fragmentation of adsorbed Al(CH<sub>3</sub>)<sub>2</sub>Cl<sub>2</sub> into Al(CH<sub>3</sub>)Cl<sub>2</sub> and CH<sub>3</sub> adspecies on Al-terminated NiAl(100) by optB88-vdW//rev-vdW-DF2 (remark: this method puts whole depositions too far uphill) -> reaction energy with each species adsorbed separately -0.99 eV
loss of one H atom from adsorbed CH<sub>2</sub>OH to the surface, forming CHOH* and H*, on Al-terminated Ni<sub>2</sub>Al<sub>3</sub>(10-11) by optB88-vdW//rev-vdW-DF2 (remark: not checked against measurements) -> reaction energy with each species adsorbed separately 0.36 eV
CH<sub>3</sub>O* → CH<sub>3</sub>* + O* on Hf/N-terminated HfN(100) by r2SCAN+rVV10//rev-vdW-DF2 (remark: not checked against measurements) -> reaction energy with each species adsorbed separately -0.76 eV
Rh(CH<sub>2</sub>CHCH<sub>2</sub>)* → Rh(CH<sub>2</sub>CHCH)* + H* on Rh(100) by rev-vdW-DF2 (remark: this method puts whole depositions too far uphill) -> reaction energy with each species adsorbed separately -0.11 eV
amorphous Si3N4 with 4.3 NH2 and 4.3 NH per nm², etch step (*N)SiF3 + HF(g) + HF(g) → *NH + HF(g) + SiF4(g) (HF breaking the last Si-N back bond, with a second HF as the proton's relay; once the site has reacted with 2 HF), Si site, starting bonds (Å): F 1.58, F 1.58, F 1.58, N 1.67, cell 1.16 nm² by HSE06-D3(BJ)//r2SCAN+rVV10 (remark: not checked against measurements; its edge-sharing tetrahedra may be unusually reactive; one patch of a glass that a learned potential made; one site of one small amorphous model; the surface is metastable, as it has a lower form) -> reaction energy from the separated reactants to the separated products 0.00 eV, energy of the adsorbed products relative to the separated reactants, before desorption -0.97 eV, total desorption energy of both gaseous products 0.97 eV
the reaction Hacac* → acac* + H* on Al/Cu-terminated θ-CuAl2(101), Hacac: acetylacetone (enol), acac: acetylacetonate by r2SCAN+rVV10//rev-vdW-DF2 (remark: not checked against measurements) -> reaction energy with each species adsorbed separately -1.12 eV
the reaction CH3CH2OH* → CH2CH2OH* + H* on Ir(111) precovered with 1.9 hfac per nm², 1.61 nm² cell, hfac: hexafluoroacetylacetonate by RPBE//rev-vdW-DF2 (remark: not checked against measurements) -> reaction energy with each species adsorbed separately 0.62 eV
reaction Zr(C<sub>2</sub>H<sub>5</sub>)F<sub>3</sub>(a) + H(a) → ZrF<sub>3</sub>(a) + C<sub>2</sub>H<sub>6</sub>(a) on Al-terminated (110) D0₂₃-ZrAl<sub>3</sub> by optB88-vdW//rev-vdW-DF2 (remark: this method puts whole depositions too far uphill) -> reaction energy with each species adsorbed separately 0.36 eV
reaction Ti(CH3)2Cp2* + H* → Ti(CH3)2(Cp)* + CpH* on Si-terminated C49-TiSi2(021) (axes a < c < b) by r2SCAN+rVV10//rev-vdW-DF2 (remark: this method puts whole depositions too far uphill) -> reaction energy with each species adsorbed separately -0.10 eV
(111)-oriented germanium in which every top surface atom carries one H atom, etch step (*Ge)SiHCl2 → *GeH + SiCl2(g) (SiCl2 leaving), computational cell spanning 1.25 nm² in the surface plane by HSE06-D3(BJ)//r2SCAN+rVV10 with a ωB97M-V cluster correction (remark: r2SCAN+rVV10 missed its lab check on desorption) -> reaction energy for infinitely separated products 2.01 eV
dissociation of SiF<sub>3</sub>I* into SiF<sub>2</sub>I* and F* on the Si-terminated HfSi(210) surface (lattice parameters b < c < a) by r2SCAN+rVV10//rev-vdW-DF2 (remark: not checked against measurements) -> reaction energy with each species adsorbed separately -1.39 eV
cleavage of SiH<sub>3</sub>Cl* into SiH<sub>3</sub>* and Cl* on NiSi(111) with Ni/Si termination and 1.9 preadsorbed EtCp per nm², 1.54 nm² of surface per periodic cell by optB88-vdW//rev-vdW-DF2 (remark: not checked against measurements; an adsorbed state may be short-lived) -> reaction energy with each species adsorbed separately -1.38 eV